{"compound": "4H-GeC", "space_group": "P6_3mc, #186", "system": "under uniaxial strain of -1.5% in the [0001] direction", "method": "r²SCAN+D3(BJ)-ATM", "static dielectric constant ε_0": 10}
{"compound": "HfAl2PbO6", "space_group": "Amm2, #38", "method": "DFT-PBEsol", "static dielectric constant ε_0": 23}
{"compound": "RbCN", "space_group": "Pmmn, #59", "method": "DFT-PBEsol", "static dielectric constant ε_0": 5}
{"compound": "PbBaTeO6", "space_group": "P312, #149", "method": "DFT-PBEsol", "static dielectric constant ε_0": 12}
{"compound": "KH2PO3S", "space_group": "Cm", "system": "+1% biaxial strain in the (001) plane", "method": "DFT-PBEsol", "static dielectric constant ε_0": 7}
{"compound": "V2CaO6", "space_group": "C2/m, #12", "experiment": "static permittivity = 10.2 (ceramic, microwave frequency)", "method": "DFT-PBEsol", "static dielectric constant ε_0": 22}
{"compound": "AgCsO2", "space_group": "Pmmm, #47", "method": "DFT-PBEsol", "remark": "doubtful", "static dielectric constant ε_0": 10}
{"compound": "ZnCd2MgS4", "space_group": "P-42m, #111", "method": "GAM", "static dielectric constant ε_0": 9}
{"compound": "BiAgCs2Br6 double perovskite", "method": "DFT-PBEsol", "static dielectric constant ε_0": 15}
{"compound": "SrLi2Se2", "space_group": "P-3m1, #164", "method": "DFT-PBEsol", "static dielectric constant ε_0": 9}
{"compound": "InAlO3", "space_group": "R3c", "method": "DFT-PBEsol", "static dielectric constant ε_0": 14}
{"compound": "Nb3Bi4LiO14", "space_group": "C2/c, #15", "method": "DFT-PBEsol", "static dielectric constant ε_0": 90}
{"compound": "GaInSc2O6", "space_group": "R3, #146", "method": "DFT-PBEsol", "static dielectric constant ε_0": 17}
{"compound": "Mg2ZrSnO6", "space_group": "R3", "method": "DFT-PBEsol", "static dielectric constant ε_0": 15}
{"compound": "C6H6In2F2O4", "space_group": "P-1, #2", "method": "r²SCAN+D4", "static dielectric constant ε_0": 5}
{"compound": "In2NaBr3", "space_group": "C2/c, #15", "system": "C2-ordered, unlike-pair fraction 56%", "method": "DFT-PBEsol", "remark": "doubtful: it relaxed to a cell whose proportions differ from the given one's by over 8%", "static dielectric constant ε_0": 20}
{"compound": "InPS2Se2", "space_group": "P1, #1", "method": "DFT-r2SCAN", "static dielectric constant ε_0": 9}
{"compound": "Zr2N2O", "space_group": "I4/mmm, #139", "system": "biaxially strained by +2% in the (100) plane", "method": "DFT-PBEsol", "static dielectric constant ε_0": 15}
{"compound": "AgRaSCl", "space_group": "P4/nmm, #129", "method": "DFT-PBEsol", "static dielectric constant ε_0": 19}
{"compound": "Al2Ba2O5", "space_group": "P4/mmm, #123", "method": "DFT-PBEsol", "remark": "doubtful", "static dielectric constant ε_0": 16}
{"compound": "TiCs2I6 double perovskite", "method": "r²SCAN+D3(BJ)-ATM", "remark": "doubtful", "static dielectric constant ε_0": 9}